Computed values

When the etch step (*Ge)(*GeCl)(*Si)SiCl → the surface without it + SiCl2(g) (SiCl2 leaving, with its neighbour's Cl; once the site has reacted with 1 Cl2) on bare Si0.5Ge0.5(100), with buckled dimers (p(2×2)) (1.22 nm² cell) is calculated with r2SCAN+rVV10 (remark: its k-points omit Γ, so the gap may be too wide; one random arrangement of the alloy), the calculated gap of the thin slab with its surface states (before the step) is 0.67 eV.
When t-Hf₀.₅Zr₀.₅O₂ (P42/nmc) with 3.12% N on the anion sites and 1.56% compensating O vacancies (per O site) (polar-phase (111) in-plane lattice, ε_∥ = 0%, this phase in its lowest-energy epitaxial orientation, single quasirandom Hf₁₆Zr₁₆O₆₁N₂ supercell) is calculated with PBEsol (remark: not checked against measurements), the mean optical permittivity is 5.48.
When Ga-doped polar orthorhombic ZrO₂ (Pca2₁) with Ga on 6.25% of cation sites and charge-compensating vacancies on 1.56% of O sites (biaxially strained (-2%) (001) film, single Zr₃₀Ga₂O₆₃ SQS, coherent polarization reversal by exchange of the polar and nonpolar spacer layers) is calculated with HSE06 on r2SCAN+rVV10 geometries, the calculated band gap (at the transition state) is 5.07 eV.
When an O atom (bonded to 4 In; 3.18 Å from the defect) at an O vacancy holding two H (charge +2; as one H on metal and a hydroxyl; the missing O was bonded to 3 In; nearest metals In at 2.1 Å, In at 2.1 Å, In at 2.2 Å, In at 3.0 Å and In at 3.5 Å) in amorphous 4:1:1 indium-gallium-zinc oxide is calculated with LAK on r2SCAN geometries (remark: such values missed their lab check; a learned potential made the glass; the structure isn't a minimum in HSE06), the quadrupole coupling C_Q of ¹⁷O is 1.45 MHz.
When a single W adatom on a 1-ML pseudomorphic Pd overlayer on Cu(100) is calculated with r2SCAN+rVV10 (remark: a lower site may have been missed; the adatom is metastable, as it's lower once it enters or rearranges the surface; the adatom is partly embedded, or the surface buckles under it; the added element's arrangement is assumed), the distance to the nearest Pd atom (at its lowest site) is 2.38 Å, the height above the clean surface's outermost atom (at its lowest site) is 1.47 Å, the Bader charge (at its lowest site) is 0.88 e and the magnitude of its Hirshfeld spin moment (at its lowest site) is 1.11 μB.
When the H₃PO₄-assisted hydrolysis of the Si–H bond in SiH₃-H in aqueous solution (with 3 extra water molecules treated explicitly, 1 mol L⁻¹ etchant, direct pathway involving no adduct) is calculated with ωB97M-V/C-PCM//B3LYP-D4 (remark: this method missed its lab check; the change with temperature is unreliable), the log10 of the Eyring rate per bond in s⁻¹ (80 °C, 1 mol/L of etchant) is -8.5 and the log10 of the Eyring rate per bond in s⁻¹ (160 °C, 1 mol/L of etchant) is -6.0.
When a Si atom (bonded to 4 Br, and to O of the surface) of intact adsorbed SiBr4 on (2×2)-O/Ru(0001) (0.25 ML, hcp hollow) (at a coverage of 0.99/nm²) is calculated with RPBE ΔSCF on r2SCAN+rVV10 geometries (remark: its lab check passed, but had no case like this; at best metastable, as a reacted form is lower), the core-level Si 2p3/2 binding energy (from the Fermi level, calibrated to one measured line) is 101.98 eV.
We ran PBEsol on rock salt AlN with Mg on 25% of the cation sites and Hf on 25% of the cation sites (stress-free, one quasi-random Al24Mg12Hf12N48 cell) (remark: the same calculation in r2SCAN+rVV10 missed its lab check) and found that its energy relative to the wurtzite phase is -152.6 meV per formula unit.
When hydrolysis of the B-O bond of [BF₃-OSiH₃]⁻, a cluster model of borosilicate glass, in water (3 further explicit waters, in pure water, an alternative to the lowest path found, dissociative path) is calculated with DLPNO-CCSD(T)/CBS//B3LYP-D4 plus ωB97M-V/SMD solvation (remark: this method missed its lab check; rough, as a constrained structure stands in for a saddle), the Gibbs energy barrier at 25 °C (largest rise from the reactants or any minimum reached first) is 164.4 kJ/mol.
We ran r2SCAN+rVV10 on r2SCAN geometries on Ni interstitial in a-AlN (midgap Fermi level) (remark: not checked against measurements; a learned potential made the glass) and found that its most stable charge state is 0.00 e.
When a Hf atom (in C7H12HfNO; bonded to N, O and 5 C, and to 2 O of the surface) of the adsorbed product of the step O-Hf(C5H5)(NMe2)2* + H2O → O-Hf(C5H5)(NMe2)(OH)* + HNMe2 (earlier: HfCp(NMe2)3 binds at O-H and loses NMe2 as HNMe2) on a-Ta₂O₅ with OH coverage of 4.7 nm⁻² (at a coverage of 0.79/nm²) is calculated with r2SCAN+rVV10 (remark: one small patch, and a learned potential made the glass; the surface is metastable, as it has a lower form; the product may have lower forms), the height above the adsorbate-free surface's top heavy atom is -1.0 Å.
We ran r2SCAN on an In atom (bonded to 5 O; 3.09 Å from the defect) at interstitial H (charge -1; as H on metal; nearest metals Ga at 1.6 Å, Zn at 1.8 Å, Ga at 2.8 Å, Ga at 2.9 Å and In at 3.1 Å) in amorphous 1:4:1 indium-gallium-zinc oxide (remark: such values missed their lab check, which had only other elements; a learned potential made the glass; usually not the lowest form at this charge; includes a lasting rearrangement of the glass; the sign means little, as η is near 1) and found that its quadrupole coupling C_Q of ¹¹⁵In is -130 MHz and its field-gradient asymmetry η is 1.
We ran harmonic transition-state theory on rev-vdW-DF2 on the reaction ZrCl4* + AlH3* → AlH3Cl* + ZrCl3* on Al-terminated D023-ZrAl3(110) (remark: this method missed its lab check on barriers) and found that its log10 of the forward rate constant in s⁻¹ (200 °C, per site at unit coverages) is 0.2, its log10 of the forward rate constant in s⁻¹ (300 °C, per site at unit coverages) is 2.4, its log10 of the forward rate constant in s⁻¹ (400 °C, per site at unit coverages) is 4.0 and its log10 of the backward rate constant in s⁻¹ (300 °C, per site at unit coverages) is 9.1.
We ran ωB97X-D3(BJ) on the TS of the ligand exchange RuHCl₃(g) + SiH₄(g) → RuH₂Cl₂(g) + SiH₃Cl(g) (S = 0 pathway) (remark: spin-contaminated) and found that its magnitude of the net spin population on the first reactant's atoms is 0.01.
We ran r2SCAN on HSE06 geometries on a complex of a substitutional Y impurity at the Zr site and an O vacancy defect in zircon-type ZrSiO₄ (charge 0, spin 1/2, about Cs symmetry, nucleus: Zr with 7 O at 2.08 to 2.25 Å, 3.14 Å from the atom with the most spin) (remark: this charge is never the stable one) and found that its quadrupole coupling eQVzz/h of ⁹¹Zr is -46.5 MHz and its net spin on the atom (in its Voronoi cell) is 0.047 electrons.
When one Ar atom on a free-standing trigonal prismatic (1H) MoSe₂ monolayer with one top-plane Se atom removed (at the saddle point for passage through the sheet) is calculated with r2SCAN+rVV10 (remark: bonds of the sheet break open; new bonds form within the sheet), the harmonic wavenumber of the guest with the sheet held still (highest mode) is 333 cm-1, the harmonic wavenumber of the guest with the sheet held still (2nd highest mode) is 191 cm-1 and the imaginary wavenumber along the path with the sheet held still is 103 cm-1.
When InAlP2 (P-4m2) with Se on 3.12% of the P sites (6.8×10²⁰ cm⁻³) (ordered alloy, periodic array of neutral dopants, at the undoped r2SCAN lattice, no spin-orbit coupling) is calculated with r2SCAN (remark: the same calculation in HSE06 missed its lab check; the sampled k-points may miss some valleys), the optical effective mass (undoped host with as many electrons in jellium) is 0.427 m_e and the unscreened plasma energy (undoped host with as many electrons in jellium) is 1.48 eV.
We ran r2SCAN on an O atom (bonded to 3 Ga; 3.06 Å from the defect) at an O vacancy (charge 0; the missing O was bonded to 3 Ga; nearest metals Ga at 1.7 Å, Ga at 1.7 Å, Ga at 2.1 Å, Ga at 3.1 Å and Ga at 3.2 Å) in non-crystalline Ga₂O₃ (remark: not checked against measurements; a learned potential made the glass; with the core hole its sign may differ) and found that its initial-state O 1s binding-energy shift (relative to its element's mean in the defect-free film) is -0.27 eV and its initial-state O 1s binding-energy shift (relative to the same atom without the defect) is 0.03 eV.
We ran TASK on a Si vacancy near the interface of Si4O5N2 on Si(001) (0.6 Å into the Si from interface 2, at a site bonded to 2 O + 2 Si) (remark: one site in one model; one charge is only metastable; includes a wider rearrangement of the stack; the carrier is trapped on other atoms nearby; the same calculation in HSE06 missed its lab check) and found that its transition level above valence band of Si (+1/0) is -1.21 eV.
We ran ωB97M-V//r2SCAN+rVV10 on the PH₃/amorphous Al₂O₃ adsorption system with a bare substrate (not dissociated, surface concentration 0.90E14 cm-2) (remark: not checked against measurements; one small patch, and a learned potential made the glass) and found that its adsorption energy (negative if bound) is -0.80 eV.
We ran DD-RSH-CAM on a substitutional As impurity at the Mg site in ordered Mg₀.₅Zn₀.₅O (space group Pmc2₁) (chemically ordered alloy) (remark: the host's gap may be too wide) and found that its transition level above valence band (+3/+1) is 3.48 eV and its transition level below conduction band (+3/+1) is 2.25 eV.
We ran PBEsol on r2SCAN geometries on Hf interstitial in a-TiB₂ (optimized from starting points in the largest free-volume pockets, avg. over sites) (remark: the same calculation in r2SCAN missed its lab check; a learned potential made the glass; the glass settled further at some sites; other atoms move most in some hops; single hops understate the barrier to diffusion) and found that its barrier of the easiest single hop is 2.35 eV and its solution energy at the easiest hop's saddle (against bulk Hf) is 1.73 eV.
We ran DD-RSH-CAM on a substitutional Ru impurity at the Ge site in α-germanium monoselenide (remark: less sure for a partly filled d or f shell; a charge may not be stable) and found that its transition level below conduction band (0/-1) is 0.27 eV and its transition level below conduction band (-1/-2) is 0.13 eV.
We ran r2SCAN+rVV10 on the band of the umbrella of GeH3 bonded to Si (2 modes per cell) at the reacting site after the step Ge2H6(g) → GeH3* + GeH3* (at two neighbouring top atoms (bare Si and bare Si)) on otherwise H-covered Si(111) (1.2 nm² cell) (remark: the product may have lower forms) and found that its harmonic wavenumber (intensity-weighted mean) is 781 cm-1 and its harmonic wavenumber with D in place of H is 561 cm-1.